Relaxed structures from a DFT study of these cases:
- an O vacancy with added Cl near the interface of amorphous HfO2 on amorphous InGaZnO4
- an O vacancy near the interface of amorphous HfO2 on amorphous InGaZnO4

They can include metastable forms and reference structures, such as a clean host or a free molecule. Learned potentials proposed many of the starting structures, and made any amorphous part.

A periodic cell (ClGa20Hf40In20O159Zn20, charge +3), relaxed in r2SCAN:
260
Lattice="11 0 0 0 11 0 0 0 26.3517" pbc="T T T"
O 7.779 0.984 0.112
O 5.926 8.382 0.109
In 1.637 9.301 0.211
O 5.144 0.05 0.465
O 4.207 5.71 0.464
O 3.33 8.265 0.742
Ga 0.825 4.312 0.772
In 9.429 2.151 0.927
O 10.279 5.542 0.862
Zn 5.209 1.988 1.035
O 0.144 7.948 1.117
Zn 6.953 7.508 1.557
O 7.523 9.724 1.583
O 7.125 5.403 1.72
In 4.786 9.532 1.835
In 1.859 1.028 1.942
In 9.659 9.582 1.865
O 0.73 10.277 1.866
O 1.767 5.365 2.033
Zn 7.214 0.554 2.083
O 0.767 2.845 2.059
O 3.645 2.129 2.221
Ga 8.941 5.486 2.277
In 3.578 6.579 2.313
O 8.751 7.446 2.261
O 6.634 2.381 2.372
Ga 0.604 6.791 2.481
O 9.215 0.784 2.627
O 9.197 3.63 2.679
O 5.339 7.716 2.782
Zn 2.887 3.73 2.931
Zn 6.156 4.166 2.903
O 3.198 10.436 2.874
O 1.93 7.811 3.192
O 5.844 10.861 3.412
O 4.474 4.817 3.468
O 10.406 5.935 3.635
Ga 1.607 9.608 3.596
Zn 4.221 0.93 3.739
In 0.086 3.865 3.828
Zn 8.143 2.437 3.906
O 10.297 9.285 3.926
O 1.221 0.598 4.111
O 7.686 5.969 4.513
In 9.122 7.601 4.534
In 10.197 0.361 4.609
O 1.973 3.994 4.639
In 5.809 7.169 4.745
O 3.69 6.79 4.921
Ga 6.843 10.369 4.853
O 7.296 8.643 4.992
O 6.762 3.26 5.057
O 8.178 0.671 5.232
O 10.198 2.614 5.208
O 3.756 1.736 5.415
O 2.083 9.421 5.458
In 3.672 4.771 5.56
Ga 7.291 4.806 5.892
In 2.047 0.607 6.096
Zn 5.446 2.141 6.102
Ga 3.018 7.978 6.108
O 5.667 5.602 6.313
O 6.006 0.067 6.357
O 9.943 7.511 6.48
O 10.984 10.725 6.503
O 4.778 8.436 6.71
Zn 0.424 8.779 6.764
Ga 10.679 3.034 6.943
Ga 7.78 0.946 7.097
O 0.115 4.743 7.435
O 8.386 4.871 7.38
O 1.86 7.403 7.399
Ga 4.908 10.099 7.474
O 1.04 1.901 7.626
O 3.335 4.461 7.588
Ga 9.812 6.082 7.578
O 6.505 2.212 7.736
Zn 5.608 6.952 7.722
O 3.197 10.74 7.715
O 9.236 2.136 7.766
Zn 1.79 5.579 8.075
O 8.509 10.582 8.104
In 10.46 0.379 8.443
O 7.282 7.231 8.659
O 0.65 9.516 8.842
In 7.897 3.438 8.921
O 5.817 10.355 9.054
Zn 2.098 2.231 9.165
Ga 2.42 9.976 9.231
Ga 4.269 4.483 9.258
O 4.625 6.376 9.277
O 10.357 6.661 9.321
In 7.691 9.123 9.262
Zn 5.602 1.409 9.411
O 4.008 2.626 9.533
O 3.706 8.847 9.887
O 6.207 4.404 10.006
O 2.474 5.381 10.088
Ga 0.008 8.295 10.084
O 2.259 0.413 10.325
O 7.287 1.889 10.281
O 10.221 0.911 10.421
In 6.463 6.502 10.512
Ga 3.245 7.108 10.497
O 9.153 3.927 10.564
O 9.386 9.024 10.636
Ga 9.774 5.643 10.757
Ga 5.019 9.845 10.86
O 1.45 2.72 10.964
O 1.506 7.87 11.104
O 6.543 8.711 11.083
O 5.157 0.661 11.233
In 8.448 0.581 11.355
Zn 0.748 0.528 11.571
In 3.475 1.804 11.585
Ga 1.837 4.384 11.616
O 8.326 6.41 11.583
Zn 6.883 3.269 11.696
O 0.129 5.179 11.917
O 4.656 6.758 11.877
O 3.659 3.911 12.03
In 10.033 3.186 12.409
In 8.796 8.408 12.604
O 4.376 9.556 12.613
O 0.448 9.913 12.651
O 8.133 2.142 12.848
Ga 4.569 5.211 12.851
Ga 1.23 8.281 13.006
O 6.316 4.516 13.089
Zn 5.657 8.248 13.092
O 8.298 10.469 13.072
O 10.965 1.529 13.207
O 2.88 1.026 13.425
O 10.559 7.439 13.388
O 1.403 3.922 13.571
Zn 7.902 5.746 13.566
O 2.18 6.676 13.556
O 7.293 7.577 13.742
O 9.521 4.582 13.974
Zn 10.476 10.722 14.045
Hf 0.393 5.678 14.139
Zn 3.424 10.25 14.126
Hf 1.578 2.129 14.472
Hf 7.694 0.958 14.591
O 4.323 5.346 14.687
O 5.854 2.193 14.77
O 4.737 8.315 14.832
O 2.035 8.84 14.799
Hf 5.805 4.125 15.282
Hf 3.226 7.006 15.405
O 9.22 10.923 15.507
O 0.87 0.355 15.596
O 7.411 5.266 15.621
O 8.576 2.388 15.731
O 6.335 10.903 15.685
O 0.196 2.928 15.833
O 1.758 5.581 15.938
O 10.299 6.049 15.892
O 2.956 2.506 15.959
O 3.811 10.576 16.087
Hf 9.347 4.263 16.157
Hf 4.765 1.365 16.35
Hf 5.584 9.191 16.486
O 7.482 8.367 16.626
Hf 1.417 9.685 16.63
Hf 10.224 1.288 16.729
O 5.181 7.043 16.772
O 10.878 8.37 17.039
O 5.314 3.505 17.069
O 2.523 7.865 17.21
Hf 7.093 6.451 17.37
Hf 1.794 3.453 17.479
Hf 0.608 6.466 17.461
O 10.839 4.292 17.718
O 8.333 4.802 17.853
Hf 9.033 9.066 17.873
O 10.379 10.686 17.954
O 5.585 1.153 18.134
O 0.911 1.816 18.241
O 9.228 2.069 18.332
O 2.3 10.336 18.273
O 5.116 9.401 18.51
O 3.224 2.53 18.638
O 2.019 5.289 18.625
O 7.825 10.511 18.57
O 8.149 7.413 18.802
Cl 5.517 5.709 19.146
Hf 5.228 3.014 19.195
O 10.489 6.186 19.205
Hf 3.259 8.607 19.192
Hf 9.573 3.904 19.349
Hf 2.291 0.946 19.579
Hf 9.399 0.542 19.702
O 1.403 7.896 19.693
Hf 6.097 10.851 19.766
O 9.789 9.042 19.909
O 7.017 3.083 20.07
Hf 1.155 5.813 20.405
O 4.763 1.319 20.478
O 0.356 0.303 20.558
O 0.326 4.009 20.623
Hf 9.121 7.05 20.574
O 2.856 10.041 20.62
O 8.643 5.087 20.688
O 9.555 2.282 20.825
O 4.292 3.895 20.844
O 3.942 7.597 20.787
O 7.813 0.191 20.959
Hf 0.558 9.236 21.092
O 2.212 2.034 21.348
O 5.812 9.707 21.466
O 10.896 7.111 21.694
Hf 4.325 5.744 21.842
Hf 0.294 2.249 21.881
Hf 7.499 3.796 21.907
O 7.859 7.792 21.929
O 6.266 5.405 22.13
O 2.223 5.898 22.088
Hf 4.086 2.333 22.314
Hf 3.962 9.219 22.365
O 9.939 9.635 22.513
Hf 7.764 9.772 22.453
O 1.871 8.725 22.59
O 3.967 0.221 22.85
O 6.101 2.584 22.931
O 4.861 7.399 23.218
O 8.687 2.738 23.326
O 3.932 4.304 23.288
O 8.425 5.27 23.251
O 0.528 0.8 23.45
O 0.374 3.38 23.543
Hf 1.253 7.017 23.514
Hf 7.025 6.731 23.609
O 8.402 0.069 24.057
O 7.089 8.778 24.114
O 3.197 2.094 24.301
Hf 9.66 4.218 24.412
Hf 10.291 10.427 24.41
O 6.034 0.292 24.534
O 10.756 6.046 24.529
Hf 7.216 1.97 24.598
O 3.75 9.289 24.577
O 2.676 6.458 24.759
Hf 4.047 0.256 24.902
O 5.688 5.744 24.899
O 0.439 8.626 24.889
Hf 1.166 2.007 25.032
Hf 3.97 4.266 25.27
Hf 4.363 7.385 25.402
O 8.151 6.579 25.484
O 5.479 2.965 25.738
O 8.183 3.527 25.726
Hf 7.15 9.999 25.803
O 10.711 0.754 25.925
Hf 9.95 7.25 25.942
O 10.719 3.253 25.996
O 9.188 9.279 25.962
O 2.305 0.403 26.141
O 2.2 3.65 26.053
Zn 6.939 4.969 26.201

A periodic cell (ClGa20Hf40In20O159Zn20, charge +3), relaxed in r2SCAN:
260
Lattice="11 0 0 0 11 0 0 0 26.3517" pbc="T T T"
O 7.816 1.031 0.063
O 5.933 8.416 0.096
In 1.627 9.32 0.249
O 5.127 0.097 0.496
O 4.259 5.745 0.452
O 3.341 8.282 0.725
Ga 0.793 4.321 0.768
O 10.258 5.553 0.838
In 9.427 2.165 0.955
Zn 5.202 2.035 1.062
O 0.139 7.955 1.11
O 7.551 9.761 1.536
Zn 6.941 7.55 1.585
O 7.125 5.455 1.679
In 4.786 9.569 1.857
In 9.641 9.586 1.892
O 0.697 10.298 1.879
In 1.839 1.047 1.977
O 0.721 2.855 2.048
O 1.766 5.383 2.005
Zn 7.215 0.575 2.103
O 3.624 2.156 2.243
Ga 8.929 5.516 2.272
In 3.573 6.609 2.292
O 8.757 7.474 2.286
O 6.617 2.423 2.37
Ga 0.603 6.804 2.485
O 9.212 0.828 2.662
O 9.177 3.663 2.683
Zn 6.139 4.218 2.839
O 5.322 7.748 2.79
Zn 2.89 3.772 2.932
O 3.168 10.45 2.873
O 1.93 7.835 3.178
O 5.816 10.861 3.439
O 4.472 4.876 3.458
O 10.412 5.945 3.634
Ga 1.579 9.623 3.62
Zn 4.198 0.939 3.761
In 0.071 3.877 3.834
Zn 8.097 2.452 3.883
O 10.312 9.308 3.952
O 1.215 0.615 4.137
O 7.669 5.976 4.494
In 9.111 7.617 4.527
In 10.187 0.395 4.632
O 1.97 4.024 4.63
In 5.788 7.177 4.748
Ga 6.824 10.376 4.872
O 3.666 6.815 4.96
O 7.281 8.646 5.002
O 6.753 3.246 5.08
O 10.206 2.636 5.231
O 8.168 0.669 5.255
O 3.735 1.733 5.445
O 2.067 9.435 5.482
In 3.662 4.791 5.566
Ga 7.281 4.807 5.868
In 2.035 0.616 6.141
Zn 5.431 2.141 6.12
Ga 3.009 8.004 6.155
O 5.66 5.605 6.309
O 6.002 0.068 6.387
O 9.941 7.542 6.469
O 10.973 10.765 6.537
O 4.77 8.45 6.742
Zn 0.41 8.824 6.768
Ga 10.667 3.066 6.965
Ga 7.774 0.96 7.111
O 0.115 4.778 7.442
O 8.381 4.888 7.353
O 1.842 7.455 7.456
Ga 4.915 10.107 7.521
O 3.326 4.481 7.601
Ga 9.797 6.104 7.552
O 1.024 1.933 7.675
O 6.489 2.214 7.749
Zn 5.61 6.952 7.719
O 9.225 2.163 7.781
O 3.197 10.738 7.768
Zn 1.789 5.614 8.086
O 8.514 10.626 8.161
In 10.451 0.445 8.491
O 7.273 7.222 8.675
In 7.84 3.465 8.9
O 0.665 9.624 8.896
O 5.818 10.328 9.097
Zn 2.056 2.296 9.227
In 7.658 9.128 9.247
Ga 4.268 4.494 9.26
O 4.598 6.423 9.272
O 10.31 6.726 9.287
Ga 2.457 10.015 9.315
Zn 5.597 1.349 9.437
O 3.978 2.625 9.568
O 6.161 4.424 9.986
Ga 10.964 8.35 10.04
O 2.491 5.388 10.106
O 3.716 8.903 10.063
O 7.285 1.918 10.289
O 2.266 0.492 10.382
O 10.175 0.998 10.507
O 9.178 3.971 10.457
In 6.421 6.516 10.525
Ga 3.252 7.12 10.523
O 9.359 9.063 10.647
Ga 9.762 5.68 10.705
O 1.229 2.815 10.968
O 1.464 7.892 11.028
O 6.646 8.701 11.139
Ga 5.075 9.784 11.102
In 8.362 0.518 11.34
O 5.237 0.613 11.341
Zn 0.742 0.508 11.584
In 3.568 1.772 11.589
Ga 1.835 4.423 11.621
O 8.301 6.371 11.588
Zn 6.853 3.19 11.729
O 0.123 5.26 11.863
O 4.66 6.69 11.9
O 3.618 3.845 12.032
In 10.17 3.043 12.099
In 8.619 8.371 12.57
O 0.47 9.938 12.65
O 8.178 2.106 12.839
Ga 4.577 5.119 12.837
O 4.464 9.338 12.814
Ga 1.184 8.289 12.889
O 6.281 4.441 13.078
O 8.307 10.441 13.1
O 10.977 1.508 13.247
O 2.919 1.054 13.431
Zn 7.938 5.54 13.446
O 2.116 6.671 13.37
O 10.486 7.5 13.357
O 1.413 3.97 13.549
Zn 5.649 8.031 13.453
O 9.661 4.439 13.918
O 7.352 7.38 13.903
Hf 0.254 5.725 13.995
Zn 10.433 10.672 14.036
Zn 3.481 10.308 14.083
Hf 1.57 2.175 14.407
Hf 7.712 0.976 14.567
O 4.265 5.371 14.669
O 2.094 8.833 14.681
O 5.907 2.313 14.874
Hf 3.05 7.015 15.193
O 7.604 4.952 15.39
O 4.817 8.043 15.357
Hf 5.767 4.245 15.472
O 9.211 10.835 15.543
O 0.888 0.311 15.588
O 6.276 10.964 15.584
O 1.478 5.76 15.735
O 8.641 2.259 15.777
O 2.945 2.534 15.947
O 0.245 2.833 15.851
O 9.9 6.17 15.998
Hf 9.475 4.058 16.067
O 3.779 10.575 16.059
Hf 4.741 1.42 16.329
Hf 1.556 9.674 16.541
O 7.52 8.513 16.592
Hf 5.656 9.357 16.552
Hf 10.271 1.184 16.734
Hf 7.918 6.473 16.827
O 5.907 5.956 16.941
O 10.939 8.439 16.983
O 2.553 7.8 17.123
O 5.231 3.386 17.171
Hf 0.561 6.49 17.431
Hf 1.817 3.376 17.506
O 10.919 4.319 17.607
O 8.456 4.709 17.757
Hf 9.082 9.162 17.869
O 5.514 0.997 18.112
O 10.392 10.711 18.064
O 0.926 1.759 18.261
O 9.312 2.093 18.333
O 2.327 10.263 18.264
O 2.053 5.284 18.44
Cl 5.064 6.147 18.414
O 5.136 9.293 18.527
O 8.419 7.323 18.598
O 7.816 10.544 18.587
O 3.212 2.44 18.679
Hf 3.257 8.475 19.089
Hf 5.224 2.897 19.229
O 10.606 6.097 19.226
Hf 9.717 3.943 19.308
Hf 2.293 0.857 19.581
O 1.348 7.936 19.593
Hf 9.4 0.605 19.738
Hf 6.09 10.791 19.788
O 9.757 9.046 19.919
O 7.011 3.077 20.031
Hf 1.395 5.876 20.331
O 3.655 6.844 20.28
O 4.826 1.273 20.514
O 0.507 4.017 20.538
Hf 9.194 7.016 20.506
O 0.387 0.279 20.568
O 8.673 5.069 20.599
O 3.043 9.899 20.579
O 9.613 2.348 20.838
O 4.334 3.901 20.785
O 7.801 0.195 20.982
Hf 0.518 9.204 21.098
O 2.279 1.966 21.348
O 5.808 9.618 21.446
O 10.955 7.123 21.634
Hf 0.376 2.317 21.869
Hf 7.537 3.783 21.853
Hf 4.3 5.659 21.907
O 7.918 7.775 21.864
O 6.282 5.408 22.032
O 2.178 5.791 22.173
Hf 4.119 2.319 22.339
Hf 3.973 9.333 22.435
Hf 7.806 9.743 22.442
O 1.925 8.701 22.536
O 9.97 9.605 22.509
O 4.031 0.261 22.888
O 6.125 2.601 22.896
O 4.774 7.436 23.036
O 8.463 5.277 23.154
O 8.694 2.746 23.326
O 3.936 4.228 23.301
O 0.533 0.824 23.436
O 0.384 3.407 23.535
Hf 7.06 6.722 23.518
Hf 1.286 7.004 23.518
O 8.413 0.034 24.026
O 7.043 8.763 24.064
O 3.171 2.068 24.305
Hf 9.643 4.246 24.402
Hf 10.309 10.435 24.411
O 10.783 6.056 24.511
O 6.045 0.321 24.562
Hf 7.225 2.003 24.607
O 3.771 9.335 24.59
O 5.677 5.818 24.809
O 2.723 6.452 24.756
O 0.479 8.641 24.881
Hf 4.064 0.305 24.985
Hf 1.155 2.005 25.034
Hf 3.943 4.317 25.302
O 8.188 6.569 25.379
Hf 4.395 7.439 25.39
O 5.435 2.991 25.733
O 8.141 3.598 25.685
Hf 7.185 10.017 25.794
O 10.727 0.739 25.918
Hf 9.965 7.264 25.916
O 9.195 9.264 25.907
O 10.689 3.249 25.981
O 2.182 3.673 26.051
O 2.305 0.421 26.178
Zn 6.926 5.058 26.159

A periodic cell (ClGa20Hf40In20O159Zn20, charge +1), relaxed in r2SCAN:
260
Lattice="11 0 0 0 11 0 0 0 26.3517" pbc="T T T"
O 7.779 0.989 0.069
O 5.92 8.371 0.095
In 1.64 9.292 0.204
O 5.131 0.038 0.453
O 4.203 5.696 0.46
O 3.332 8.255 0.74
Ga 0.824 4.301 0.765
In 9.403 2.144 0.913
O 10.286 5.538 0.87
Zn 5.223 1.967 1.031
O 0.155 7.941 1.104
Zn 6.955 7.506 1.56
O 7.536 9.717 1.551
O 7.129 5.402 1.721
In 4.795 9.529 1.834
O 0.718 10.274 1.848
In 1.86 1.017 1.935
In 9.647 9.574 1.861
O 1.77 5.357 2.021
Zn 7.227 0.538 2.104
O 0.785 2.843 2.056
O 3.648 2.118 2.214
Ga 8.937 5.489 2.289
In 3.575 6.575 2.304
O 8.771 7.444 2.272
O 6.628 2.381 2.362
Ga 0.599 6.776 2.468
O 9.234 0.794 2.623
O 9.203 3.629 2.673
O 5.338 7.711 2.778
Zn 2.889 3.719 2.925
Zn 6.143 4.161 2.885
O 3.182 10.423 2.853
O 1.921 7.801 3.187
O 5.819 10.827 3.427
O 4.465 4.823 3.458
O 10.421 5.924 3.643
Ga 1.588 9.599 3.587
Zn 4.215 0.913 3.735
In 0.091 3.858 3.82
Zn 8.119 2.433 3.871
O 10.324 9.296 3.923
O 1.228 0.603 4.102
O 7.703 5.976 4.503
In 9.14 7.608 4.521
In 10.203 0.379 4.602
O 1.979 3.995 4.634
In 5.823 7.177 4.738
O 3.699 6.803 4.919
Ga 6.841 10.372 4.857
O 6.761 3.27 5.035
O 7.314 8.648 4.99
O 8.182 0.68 5.219
O 10.218 2.616 5.211
O 3.76 1.732 5.408
O 2.09 9.427 5.445
In 3.676 4.782 5.549
Ga 7.303 4.806 5.873
In 2.055 0.608 6.094
Zn 5.447 2.148 6.101
Ga 3.036 7.996 6.106
O 5.683 5.611 6.295
O 6.015 0.083 6.356
O 9.964 7.525 6.465
O 10.996 10.737 6.498
O 4.797 8.452 6.696
Zn 0.442 8.795 6.767
Ga 10.697 3.047 6.942
Ga 7.795 0.971 7.087
O 0.134 4.761 7.418
O 8.404 4.887 7.357
O 1.875 7.423 7.395
Ga 4.927 10.11 7.486
O 1.055 1.91 7.622
O 3.346 4.474 7.573
Ga 9.828 6.098 7.565
O 6.535 2.247 7.704
Zn 5.628 6.961 7.708
O 3.204 10.732 7.708
O 9.258 2.152 7.764
Zn 1.807 5.598 8.074
O 8.531 10.598 8.079
In 10.474 0.395 8.445
O 7.3 7.252 8.642
O 0.682 9.545 8.846
In 7.901 3.464 8.907
O 5.836 10.37 9.045
Zn 2.101 2.253 9.17
O 4.63 6.385 9.242
In 7.684 9.158 9.246
Ga 2.459 9.988 9.248
Ga 4.285 4.482 9.251
O 10.382 6.689 9.297
Zn 5.62 1.382 9.415
O 4.016 2.614 9.483
O 3.751 8.871 9.905
O 6.218 4.436 10.005
O 2.475 5.405 10.061
Ga 0.027 8.32 10.082
O 2.273 0.438 10.328
O 7.309 1.932 10.264
O 10.221 0.915 10.428
O 9.207 3.957 10.507
In 6.47 6.554 10.508
Ga 3.269 7.129 10.488
O 9.405 9.038 10.62
Ga 9.797 5.676 10.736
O 1.365 2.745 10.938
Ga 5.042 9.828 10.999
O 1.527 7.895 11.092
O 6.614 8.747 11.071
O 5.219 0.65 11.28
In 8.423 0.593 11.333
Zn 0.756 0.536 11.572
In 3.527 1.766 11.561
Ga 1.851 4.389 11.576
O 8.341 6.414 11.562
Zn 6.916 3.297 11.694
O 4.669 6.729 11.829
O 3.679 3.866 11.876
O 0.161 5.223 11.889
In 10.12 3.185 12.313
In 8.737 8.419 12.568
Ga 4.623 5.131 12.708
O 4.319 9.386 12.659
O 0.498 9.94 12.666
O 8.186 2.185 12.816
Ga 1.251 8.3 13.005
O 6.348 4.545 13.086
O 8.334 10.506 13.064
O 10.982 1.537 13.213
Zn 5.616 8.166 13.293
O 2.916 1.047 13.419
O 10.555 7.464 13.362
O 1.44 3.931 13.526
Zn 7.951 5.721 13.553
O 2.168 6.7 13.558
O 7.312 7.543 13.753
O 9.594 4.56 13.933
Zn 10.434 10.719 14.011
Hf 0.406 5.699 14.105
Zn 3.469 10.266 14.116
Hf 1.594 2.146 14.449
O 4.14 5.241 14.456
Hf 7.722 1.091 14.567
O 5.929 2.37 14.839
O 2.094 8.836 14.8
O 4.769 8.313 15.144
Hf 5.703 4.387 15.393
Hf 3.29 6.912 15.382
O 9.21 10.947 15.487
O 6.361 0.027 15.64
O 0.884 0.344 15.598
O 7.535 5.217 15.572
O 8.666 2.396 15.74
O 0.244 2.929 15.831
O 2.964 2.566 15.939
O 10.348 6.064 15.879
O 1.787 5.543 15.966
Hf 9.394 4.271 16.124
O 3.83 10.687 16.069
Hf 4.796 1.514 16.325
O 5.259 6.157 16.493
Hf 5.611 9.44 16.517
Hf 1.475 9.666 16.577
Hf 10.253 1.272 16.721
O 7.354 8.327 16.66
O 10.915 8.382 17.032
O 5.291 3.465 17.132
O 2.588 7.812 17.222
Hf 7.085 6.363 17.334
Hf 1.797 3.46 17.465
Hf 0.649 6.476 17.462
O 10.849 4.28 17.718
O 8.346 4.767 17.836
Hf 9.007 9.032 17.854
O 10.323 10.676 17.959
O 5.564 1.097 18.128
O 0.913 1.796 18.223
O 9.225 2.047 18.331
O 2.31 10.308 18.259
O 5.1 9.348 18.523
O 3.214 2.513 18.634
O 2.029 5.274 18.642
O 7.78 10.46 18.551
O 8.177 7.385 18.777
Hf 5.218 2.998 19.203
O 10.497 6.166 19.195
Hf 3.237 8.586 19.19
Hf 9.572 3.88 19.33
Cl 5.587 5.769 19.251
Hf 2.282 0.928 19.556
Hf 9.38 0.518 19.683
O 1.385 7.873 19.678
Hf 6.075 10.834 19.775
O 9.777 9.027 19.894
O 7.006 3.041 20.074
Hf 1.146 5.787 20.407
O 0.337 0.285 20.544
O 4.743 1.296 20.478
Hf 9.111 7.024 20.548
O 0.318 3.985 20.622
O 2.821 10.024 20.619
O 8.632 5.06 20.665
O 9.544 2.258 20.821
O 4.275 3.875 20.841
O 3.917 7.595 20.803
O 7.795 0.163 20.944
Hf 0.545 9.219 21.079
O 2.2 2.01 21.333
O 5.797 9.686 21.472
O 10.889 7.089 21.686
Hf 4.334 5.731 21.822
Hf 0.284 2.221 21.867
Hf 7.496 3.769 21.896
O 7.849 7.77 21.911
O 2.227 5.88 22.084
O 6.261 5.363 22.166
Hf 4.075 2.319 22.309
Hf 3.944 9.2 22.365
Hf 7.755 9.745 22.445
O 9.935 9.611 22.499
O 1.856 8.71 22.585
O 3.955 0.203 22.844
O 6.09 2.555 22.91
O 8.449 5.265 23.223
O 4.863 7.385 23.214
O 8.676 2.724 23.324
O 3.932 4.293 23.284
O 0.527 0.779 23.436
O 0.36 3.356 23.533
Hf 1.255 6.998 23.507
Hf 7.033 6.707 23.604
O 8.401 0.048 24.03
O 7.099 8.754 24.11
O 3.182 2.076 24.286
Hf 9.65 4.209 24.404
Hf 10.285 10.408 24.397
O 6.031 0.268 24.52
O 10.768 6.024 24.531
Hf 7.207 1.952 24.594
O 3.737 9.276 24.574
O 2.676 6.45 24.753
Hf 4.045 0.244 24.895
O 5.697 5.736 24.902
O 0.443 8.608 24.879
Hf 1.156 1.992 25.021
Hf 3.97 4.26 25.266
Hf 4.372 7.374 25.401
O 8.169 6.555 25.467
O 5.463 2.937 25.719
O 8.171 3.53 25.713
Hf 7.155 9.988 25.806
O 10.704 0.741 25.903
Hf 9.961 7.24 25.935
O 9.194 9.261 25.936
O 10.71 3.242 25.994
O 2.192 3.641 26.035
O 2.299 0.394 26.132
Zn 6.946 4.976 26.207
